DFT results

compound & case & functional & remark & result \\
\hline
α-cristobalite SiO2(101) with a single-silanol density of 4.9 nm⁻² & band of the O-H stretch of weakly hydrogen-bonded OH bonded to Si (one mode per cell) at the reacting site after the step O-H* + SiMe2(NMe2)2 → O-SiMe2(NMe2)* + HNMe2, 1.6 nm² cell & rev-vdW-DF2 & the product may have lower forms & average length of the bonds undergoing the stretching vibration 0.980 angstrom \\
H-saturated Si(100)-2×1 (two H per dimer, one on each Si) & band of the Si-H stretch of SiH bonded to three Si (2 modes per cell) at the reacting site before the step Si-H* + MoO2Cl2 → Si-MoO2Cl* + HCl, 1.2 nm² cell & r2SCAN+rVV10 & - & average length of the bonds undergoing the stretching vibration 1.493 angstrom; axial component of the bond's Cartesian interatomic force constant 16.1 eV/Å² \\